Crystal & Case & Theory & Remark & Energy relative to AcB CaB stacking [meV per unit cell] & van der Waals gap (distance between facing atomic planes) [Å] \\
\hline
a bilayer of ZrSSe (S-Zr-Se from the bottom) on ZrSSe (Se-Zr-S from the bottom) midway between AcB CaB and AcB AbC stacking & sites lettered from the bottom, anions in capitals & optB86b-vdW & not checked against measurements; sensitive to the choice of valence shells & 11.95 & 3.079 \\